DFT results

| compound | space group | functional | density [g/cm³] |
|---|---|---|---|
| Sr2FeOsO6 | Fm-3m, No. 225 | r²SCAN+U | 7.02 |
| double perovskite NaLaMgTeO6 | - | r²SCAN | 5.61 |